Simulation summary

When Ru at the Al position (Ru_Al) in alpha-AlF₃ is calculated with r²SCAN with HSE06 band edges, the zero-phonon transition energy for electron capture by the q = +1 defect is 6.55 eV, the relaxation energy for electron capture in charge state +1 is 1.33 eV, the average vibrational quantum for electron capture by a centre of charge +1 is 86 meV, the Huang–Rhys factor S (lower bound, electron capture, q = +1) is 15.5, the classical energy barrier to non-radiative electron capture by the defect in charge state +1 is 5.13 eV and the FWHM at 300 K of the luminescence from electron capture by a centre of charge +1 is 0.82 eV.
When Cu at the Ge position (Cu_Ge) in tetragonal ordered Ge₀.₂₅Si₀.₇₅ (space group P-4m2) (alloy with an ordered atomic arrangement) is calculated with r²SCAN with HSE06 band edges (remark: this method missed its lab check on levels), the E_ZPL (hole capture, initial charge -1) is 0.47 eV, the dFC (hole capture, initial charge state -1) is 0.12 eV, the average phonon energy for hole capture in charge state -1 is 31 meV, the S (Huang–Rhys, lower bound) for h⁺ capture at q = -1 is 3.9, the classical hole capture barrier (q = -1) is 0.25 eV and the emission linewidth at 300 K for hole capture by the -1 charge state is 0.20 eV.
When Er at the Si position (Er_Si) in α-Si₃N₄ (at the 6c position, 4 × N at ⟨d⟩ = 1.74 Å) is calculated with r²SCAN with HSE06 band edges (remark: a charge may not be stable; this method missed its lab check on levels), the zero-phonon transition energy for electron capture by the q = 0 defect is 4.62 eV, the relaxation energy for electron capture in charge state 0 is 1.83 eV and the FWHM at 300 K of the luminescence from electron capture by a centre of charge 0 is 0.87 eV.
We ran DFT-HSE06 on K on C's site in C (space group Fd-3m) and found that its E_ZPL (hole capture, initial charge -1) is 3.11 eV, its dFC (hole capture, initial charge state -1) is 0.08 eV, its PL peak position for radiative hole capture by the -1 charge state is 3.03 eV and its emission linewidth at 300 K for hole capture by the -1 charge state is 0.15 eV.